DFT results

Task: estimate the ωB97M-V//r2SCAN+rVV10 result for AlCl3 adsorbed on a full inhibitor layer of (dimethylamino)trimethylsilane (bound by SiMe3(NMe2) + H* → SiC3H9* + C2H7N; 2.8 per nm²) on a-SiO2 (4.1 OH/nm²) (in-plane cell area 1.45 nm²) (remark: not checked against measurements; one patch of a glass that a learned potential made; the slab has a lower form).
Answer: molecular ΔE_ads (negative for binding) -0.87 eV